Simulation summary

r2SCAN-D4//ωB97X-D3(BJ) run on the gas-phase dissociative electron attachment e⁻ + HOBr → BrO + H⁻ (remark: not checked against measurements) finished: thermodynamic threshold energy at 0 K = 3.19 eV
LAK on r2SCAN geometries run on a-InGaZnO4 model prepared by cooling at 3 K/ps, O atom (bonded to 1 In and 2 Ga at 1.84 to 2.24 Å), pristine, quenched model 3 (remark: such values missed their lab check; a learned potential made the glass) finished: ¹⁷O C_Q = 3.80 MHz
CCSD(T)//PBE0-D3(BJ) run on gas-phase reaction GeCl3(NHtBu) → GeCl3(NH2) + Me2C=CH2 (remark: not checked against measurements) finished: ΔH_298K for the reaction = 69.8 kJ mol⁻¹
HSE06 on r2SCAN geometries run on amorphous In-Ga-Zn oxide (In:Ga:Zn = 4:2:3), In atom (bonded to 5 O at 2.06 to 2.23 Å), defect-free, quenched sample 6 (remark: such values missed their lab check, which had only other elements; a learned potential made the glass; the sign means little, as η is near 1) finished: ¹¹⁵In NMR quadrupolar coupling parameter C_Q = -150 MHz
HSE06 run on 4H-carborundum, F-vacancy pair (F_{C}–V_{Si}), 4H polytype, charge +1, spin 1, on the hexagonal site of Si and the quasi-cubic site of C, about Cs symmetry, nucleus: Si with 4 C at 1.83 to 1.90 Å, 1.83 Å from the atom with the most spin, mean of 2 alike, the higher in isotropic coupling's size of 2 such (remark: the isotropic part lacks core polarization) finished: isotropic part of the ²⁹Si hyperfine tensor = 11.3 MHz, axial component b of the ²⁹Si hyperfine tensor (A∥ = a + 2b) = -0.47 MHz
PBEsol run on S substituting for Al at the coincidence interface of RuAl(110) with Ti-terminated TiN(111), one solute atom per 1.64 nm², matched at 13:21 surface cells, rotated by 11.3°, TiN strained by 1.7% and -1.2% (remark: the same calculation in r2SCAN missed its lab check; an idealized interface, with no sites tried inside the TiN; the conductor would break within itself first) finished: Rice-Wang ΔW_sep per solute, solute retained on the cleaved RuAl surface (< 0 embrittling) = -0.14 eV
BEEF-vdW on rescaled rev-vdW-DF2 geometries run on H diffusion in Ir toward the stepped (211) surface, 7 H* per cell, areal density 9.6 nm⁻², weakest-binding H emerging from its minimum-energy site ≤ 2.15 Å deep to its minimum-energy surface site, other H* staying adsorbed (remark: not checked against measurements) finished: overall classical barrier height (ZPE excluded) = 0.02 eV
r2SCAN+rVV10 run on wurtzite AlN with Er on 4.17% of the cation sites, stress-free, one quasi-random Al46Er2N48 cell, uniform polarization reversal through the layered hexagonal structure (remark: not checked against measurements) finished: ΔE_sw (switching barrier) = 223.6 meV per formula unit, relative energy of the reversed state (initial state = 0, dopants not redistributed) = 0.0 meV per formula unit, P_sp (half the switching charge along c) = 131.8 μC cm⁻²
r2SCAN on HSE06 geometries run on sinoite (disilicon dinitride oxide), vacancy-H pair (V_{O}–H_{i}), charge -2, spin 1/2, about C1 symmetry, nucleus: N with 3 Si at 1.70 to 1.83 Å, 3.46 Å from the atom with the most spin (remark: in a test radical the isotropic part was over 25% off the all-electron value) finished: isotropic ¹⁴N hfcc = 42.6 MHz, nitrogen-14 anisotropic hyperfine parameter (A∥ − a)/2 = 1.81 MHz
HSE06 on r2SCAN geometries run on amorphous In-Ga-Zn oxide (In:Ga:Zn = 2:1:1), In atom (neighbours O at 2.06, 2.12, 2.16, 2.18 and 2.29 Å; nearest metal In at 3.07 Å; 2.04 Å from the defect) with the most spin in its sphere at an O vacancy (charge +1; the missing O was bonded to 3 In and 1 Zn; nearest metals In at 2.0 Å, Zn at 2.1 Å, In at 2.3 Å, In at 2.3 Å and In at 3.7 Å) (remark: a learned potential made the glass; it may ionize in a larger cell; this form is never the stable one in HSE06) finished: local s spin magnetization inside the PAW sphere = 0.052 electrons, p-projected spin density integrated over the atomic PAW sphere = 0.032 electrons, d component of the site-projected spin magnetisation (PAW sphere) = 0.008 electrons
HSE06-D3//r2SCAN+rVV10 run on adsorption system of SiCl4 on hydroxylated ZrO2(-111) (monoclinic phase), 4.5 bridging OH nm^-2, intact molecule, surface coverage 0.75 nm^-2 (remark: not checked against measurements; partly dissociated, with a bond stretched by over 18%; a bond of the surface opens) finished: E_ad (negative values indicate attraction to the surface) = -2.68 eV
r²SCAN run on Mo (molybdenum) [#229], one-dimensional strain normal to (110), laterally clamped finished: true stress at 1.2% elongation = 4.96 GPa, true stress at 3% elongation = 11.8 GPa, true stress at 6% elongation = 21.5 GPa, true stress at 9% elongation = 29.3 GPa, true stress at 12% elongation = 35.1 GPa, true stress at 15% elongation = 38.9 GPa
DD-PBE0 on HSE06 geometries run on diamond cubic elemental silicon, S-O pair (S_{Si}–O_{i}), charge +1, spin 1/2, about C1 symmetry, nucleus: Si with 4 Si at 2.35 to 2.36 Å, 3.65 Å from the atom with the most spin (remark: the isotropic part lacks core polarization) finished: isotropic part of the ²⁹Si hyperfine tensor = -29.6 MHz, axial component b of the ²⁹Si hyperfine tensor (A∥ = a + 2b) = -2.16 MHz
transition-state theory on r2SCAN+rVV10 run on SiOCH, modeled as methylated amorphous SiO2 with 2.8 Si-CH3 and 1.4 OH per nm², reaction O-H* + HfCp(NMe2)3 → O-Hf(C5H5)(NMe2)2* + HNMe2 (HfCp(NMe2)3 = (cyclopentadienyl)tris(dimethylamido)hafnium), lateral cell area 1.45 nm², under 10 Pa of gas (remark: this method missed its lab check on sticking probabilities; one patch of a glass that a learned potential made; the slab may have a lower form) finished: Arrhenius E_a of the reaction from the adsorbed state at 250 °C = 0.08 eV, log10 of the prefactor of the reaction from the adsorbed state in s⁻¹ at 250 °C = 12.5, decadic logarithm of the rate coefficient in s⁻¹ for reaction out of the adsorbed state at 250 °C = 11.8, log10 of the backward rate constant (s⁻¹) at 250 °C = 3.1, log10 of the reaction probability per impingement at T = 250 °C = 0.0
r2SCAN ΔSCF on r2SCAN+rVV10 geometries run on hydroxylated monoclinic HfO2(-111), with 2.3 terminal OH, 2.3 bridging OH and 2.3 H2O per nm², surface O atom (bonded to 3 Hf; 1.7 Å below the surface's top heavy atom; one of 6 alike) (remark: its lab check passed, but had no case like this) finished: O 1s binding energy (referenced to the vacuum level, calibrated to one measured line) = 534.41 eV, binding energy offset of the oxygen 1s photoemission peak from the substrate's own peak = -0.33 eV, O 1s XPS shift due to initial-state effects, measured from the substrate's own peak = -0.33 eV, core-hole screening contribution to the O 1s BE shift relative to the substrate signal = 0.00 eV
r²SCAN run on Mo2C (molybdenum hemicarbide) [#60], W diffusion by exchange with a vacancy, substituting for Mo, with an Mo vacancy partner, cell setting a < c < b finished: net atomic charge of W from Bader analysis, lowest-energy state = 0.89 e, magnetic moment of W in the lowest-energy state = 0.0 μB, ground-state relaxation volume = -4.2 Å³, shortest W–C interatomic distance in the most stable configuration = 2.07 angstrom